amorphous InGaZnO4, Zn atom (bonded to 4 O at 1.89 to 2.05 Å), defect-free, quenched sample 3 by r2SCAN with semicore states (remark: such values missed their lab check; a learned potential made the glass) → QCC C_Q for Zn-67 17.8 MHz
amorphous mixed oxide of indium, gallium and zinc in the atomic proportions 1:1:2, Zn atom (bonded to 3 O; to 4 O without the defect; 2.50 Å from the defect) at an O vacancy holding one H (charge +1; as H on metal; the missing O was bonded to 1 In and 3 Zn; nearest metals Zn at 1.8 Å, In at 2.1 Å, Zn at 2.3 Å, Zn at 2.5 Å and Zn at 3.6 Å) by r2SCAN (remark: such values missed their lab check; a learned potential made the glass) → QCC C_Q for Zn-67 48.0 MHz, asymmetry η$_{Q}$ of the quadrupole coupling tensor 0.48
amorphous Ga-Zn mixed oxide with a molar Ga-to-Zn ratio of 1:5, Zn atom (bonded to 4 O at 1.91 to 2.04 Å), defect-free, quenched sample 1 by LAK on r2SCAN geometries (remark: such values missed their lab check; a learned potential made the glass) → QCC C_Q for Zn-67 18.4 MHz
amorphous In-Zn mixed oxide with a molar In-to-Zn ratio of 1:2, Zn atom (bonded to 4 O; 3.03 Å from the defect) at interstitial H (charge +1; as a hydroxyl; nearest metals Zn at 2.3 Å, Zn at 2.4 Å, In at 2.4 Å, Zn at 2.4 Å and In at 2.8 Å) by HSE06 on r2SCAN geometries (remark: such values missed their lab check; a learned potential made the glass; the sign means little, as η is near 1) → QCC C_Q for Zn-67 23.4 MHz
amorphous mixed oxide of indium, gallium and zinc in the atomic proportions 4:2:3, Zn atom (bonded to 4 O; 2.78 Å from the defect) at interstitial H (charge -1; as a hydroxyl; nearest metals In at 2.6 Å, In at 2.8 Å, Zn at 2.8 Å, In at 2.9 Å and Zn at 3.0 Å) by LAK on r2SCAN geometries (remark: such values missed their lab check; a learned potential made the glass; it may ionize in a larger cell; metals trap two of the electrons, and in HSE06 such forms are almost never as stable as charge +1; the sign means little, as η is near 1) → QCC C_Q for Zn-67 20.0 MHz
amorphous In-Ga-Zn oxide (In:Ga:Zn = 5:1:6), Zn atom (bonded to 4 O; 2.96 Å from the defect) at an O vacancy (charge +2; the missing O was bonded to 1 In, 1 Ga and 2 Zn; nearest metals Zn at 2.0 Å, Ga at 2.1 Å, In at 2.3 Å, Zn at 2.8 Å and Zn at 3.0 Å) by HSE06 on r2SCAN geometries (remark: such values missed their lab check; a learned potential made the glass) → QCC C_Q for Zn-67 21.2 MHz
amorphous mixed oxide of indium, gallium and zinc in the atomic proportions 2:1:2, Zn atom (bonded to 4 O; 3.61 Å from the defect) at interstitial H (charge -1; as H on metal; nearest metals In at 1.8 Å, In at 2.0 Å, In at 3.0 Å, Ga at 3.0 Å and Zn at 3.2 Å) by LAK on r2SCAN geometries (remark: such values missed their lab check; a learned potential made the glass; usually not the lowest form at this charge) → QCC C_Q for Zn-67 -14.4 MHz
amorphous In-Ga-Zn oxide (In:Ga:Zn = 1:1:4), Zn atom (bonded to 5 O; to 4 O without the defect; 2.60 Å from the defect) at interstitial H (charge -1; as a hydroxyl; nearest metals Zn at 2.4 Å, Zn at 2.6 Å, Zn at 2.6 Å, Ga at 2.7 Å and In at 2.7 Å) by HSE06 on r2SCAN geometries (remark: such values missed their lab check; a learned potential made the glass; the structure isn't a minimum in HSE06; it may ionize in a larger cell; metals trap two of the electrons, and in HSE06 such forms are almost never as stable as charge +1) → QCC C_Q for Zn-67 -21.1 MHz
amorphous mixed oxide of indium, gallium and zinc in the atomic proportions 3:1:2, Zn atom (bonded to 5 O at 1.95 to 2.23 Å), defect-free, quenched sample 7 by HSE06 on r2SCAN geometries (remark: such values missed their lab check; a learned potential made the glass) → QCC C_Q for Zn-67 25.8 MHz
amorphous In-Ga-Zn oxide (In:Ga:Zn = 1:3:6), Zn atom (bonded to 5 O; 3.50 Å from the defect) at interstitial H (charge +1; as a hydroxyl; nearest metals Ga at 2.4 Å, Zn at 2.4 Å, Ga at 2.6 Å, In at 2.9 Å and Ga at 3.1 Å) by r2SCAN (remark: such values missed their lab check; a learned potential made the glass) → QCC C_Q for Zn-67 -26.6 MHz, asymmetry η$_{Q}$ of the quadrupole coupling tensor 0.77
amorphous In-Zn mixed oxide with a molar In-to-Zn ratio of 1:3, Zn atom (bonded to 4 O; 3.75 Å from the defect) at an O vacancy holding two H (charge +2; as one H on metal and a hydroxyl; the missing O was bonded to 1 In and 3 Zn; nearest metals Zn at 2.0 Å, Zn at 2.3 Å, Zn at 2.4 Å, In at 2.4 Å and Zn at 3.2 Å) by HSE06 on r2SCAN geometries (remark: such values missed their lab check; a learned potential made the glass) → QCC C_Q for Zn-67 -17.9 MHz
amorphous In-Zn mixed oxide with a molar In-to-Zn ratio of 1:5, Zn atom (bonded to 4 O; 3.89 Å from the defect) at an O vacancy holding two H (charge +2; as one H on metal and a hydroxyl; the missing O was bonded to 3 In; nearest metals In at 2.1 Å, In at 2.2 Å, In at 2.9 Å, Zn at 3.5 Å and In at 3.6 Å) by r2SCAN (remark: such values missed their lab check; a learned potential made the glass) → QCC C_Q for Zn-67 22.7 MHz, asymmetry η$_{Q}$ of the quadrupole coupling tensor 0.72